- beta-Ga2O3, defect pair of a fluorine-for-oxygen substitution and a carbon-for-oxygen substitution, charge 0, spin 1/2, on the O site with 3 Ga at a mean 1.91 Å and the O site with 3 Ga at a mean 1.87 Å, about C1 symmetry, nucleus: O with 3 Ga at 1.80 to 1.98 Å, 2.89 Å from the atom with the most spin: HSE06 hybrid DFT (remark: this charge is never the stable one) principal ¹⁷O hyperfine value (smallest in size) -14.8 MHz, principal ¹⁷O hyperfine value (middle in size) -14.8 MHz, principal ¹⁷O hyperfine value (largest in size) -30.6 MHz, core-polarization part of the isotropic ¹⁷O hyperfine coupling 4.02 MHz
- interstitial O in amorphous In-Ga-Zn-O with an In:Ga:Zn atomic ratio of 1:3:2, at a site where it rests at charge 0 as a peroxide ion, with O bonded to Ga at 1.87 Å, Zn at 2.07 Å, and O bonded to In at 2.19 Å, In at 2.25 Å, Fermi level at the conduction band minimum, against ½O2: DD-PBE0 (remark: a learned potential made the glass; not checked against measurements, and a related check on crystals missed; a single hole may be bound too weakly; one site in one model) formation energy (charge -1) -0.14 eV